Simulation summary

Task: estimate the r2SCAN result for tetragonal strontium gold germanide (SrAu2Ge2) in I4/mmm.
Answer: density of states within about 0.2 eV of the Fermi level 0.434 states/eV per atom, Drude plasma energy (mean over directions) 6.227 eV, Drude plasma energy (in the basal plane) 7.014 eV, resistivity times mean free path, ρλ (mean over directions) 11.83 10⁻¹⁶ Ω m², resistivity times mean free path, ρλ (in the basal plane) 9.379 10⁻¹⁶ Ω m² and resistivity times mean free path, ρλ (along c) 24.84 10⁻¹⁶ Ω m²

Task: estimate the optB88-vdW result for orthorhombic intermetallic V5Ru in Cmmm (-0.75% biaxial strain in the (100) plane).
Answer: density of states within about 0.2 eV of the Fermi level 0.924 states/eV per atom

Q: What does PBEsol give for YRhPt in Imma?
A: The density of states within about 0.2 eV of the Fermi level is 0.804 states/eV per atom, the shear modulus (Hill average) is 76.64 GPa, the Young's modulus (Hill average) is 201.2 GPa, the Drude plasma energy (mean over directions) is 4.060 eV, the resistivity times mean free path, ρλ (mean over directions) is 12.48 10⁻¹⁶ Ω m² and the Poisson's ratio (Hill average) is 0.313.

Q: What does mBEEF give for cubic intermetallic ZrPdNiGa in F-43m (on the lattice of ZrPdNiSn)?
A: The density of states within about 0.2 eV of the Fermi level is 0.727 states/eV per atom, the mean Fermi velocity is 3.864 10⁵ m/s and the largest spin moment on one atom is 0.000 μB.

Task: estimate the LDA result for 2H-NbS2 (+3% uniaxial strain along [11-20], other dimensions held).
Answer: density of states within about 0.2 eV of the Fermi level 0.965 states/eV per atom, energy relative to the unstrained cell 9.631 meV/atom and uniaxial stress, positive in tension 5.529 GPa

Q: What does WC give for Zr4B2TeSe in P-6m2 (on the lattice of Zr4C2TeSe)?
A: The density of states within about 0.2 eV of the Fermi level is 0.513 states/eV per atom.

Q: What does r2SCAN give for tetragonal yttrium gallium oxide (Y4Ga2O) in I4/mmm (remark: doubtful: the average over energy may be far from the value at the Fermi level itself, and can even change the other way)?
A: The density of states within about 0.2 eV of the Fermi level is 0.334 states/eV per atom.

Q: What does LDA give for orthorhombic NiAsTe in Pmn21 (on the lattice of NiAsSe)?
A: The density of states within about 0.2 eV of the Fermi level is 0.445 states/eV per atom.

Q: What does rMS-RPBEl give for 1T-SiTe2 (on the lattice of AsTe2)?
A: The density of states within about 0.2 eV of the Fermi level is 0.570 states/eV per atom.

Task: estimate the r2SCAN result for TaSi in Immm.
Answer: density of states within about 0.2 eV of the Fermi level 0.170 states/eV per atom, mean Fermi velocity 3.832 10⁵ m/s, Drude plasma energy (mean over directions) 2.149 eV and resistivity times mean free path, ρλ (mean over directions) 53.12 10⁻¹⁶ Ω m²

Q: What does MGGAC give for orthorhombic WSi3C4 in Amm2?
A: The density of states within about 0.2 eV of the Fermi level is 0.265 states/eV per atom.

Task: estimate the r2SCAN+D3(BJ) result for black phosphorus (P) (-2.25% uniaxial strain along [100]).
Answer: density of states within about 0.2 eV of the Fermi level 0.018 states/eV per atom, energy relative to the unstrained cell 6.016 meV/atom and uniaxial stress, positive in tension -4.486 GPa

Q: What does HSE03 give for orthorhombic intermetallic TiAg in Pmma (-1.2% biaxial strain in the (010) plane)?
A: The density of states within about 0.2 eV of the Fermi level is 0.614 states/eV per atom, the spin polarisation near the Fermi level is -9.65 %, the largest spin moment on one atom is 1.264 μB, the energy relative to the unstrained cell is 2.370 meV/atom and the mean in-plane stress, positive in tension is -2.058 GPa.

Task: estimate the r2SCAN result for hexagonal TaSiC2 in P63mc.
Answer: density of states within about 0.2 eV of the Fermi level 0.316 states/eV per atom, shear modulus (Hill average) 113.4 GPa, Young's modulus (Hill average) 288.2 GPa, elastic constant C11 413.0 GPa, elastic constant C12 115.7 GPa and elastic constant C13 118.9 GPa

Task: estimate the HSEsol result for tetragonal Ti2FeIr2PtAl2 in P-4m2.
Answer: density of states within about 0.2 eV of the Fermi level 0.189 states/eV per atom, spin polarisation near the Fermi level 42.18 % and largest spin moment on one atom 1.261 μB

Task: estimate the PBEsol result for rhombohedral Lu2NO in R-3m.
Answer: density of states within about 0.2 eV of the Fermi level 0.224 states/eV per atom, mean Fermi velocity 8.525 10⁵ m/s, shear modulus (Hill average) 129.3 GPa, Young's modulus (Hill average) 314.0 GPa, elastic constant C11 358.3 GPa and elastic constant C12 88.97 GPa